Compound & Symmetry & Theory & Computed energy band gap [eV] \\
\hline
AgAu$_4$Sn & F$\bar{4}$3m, #216 & LDA & 0.00 \\